formula	symmetry	method	largest atomic moment [μB]	magnetisation [T]	size of the spin polarisation at Fermi level [%]
chromium boride Cr5B	Pmmn	r²SCAN	2.43	0.00	0.00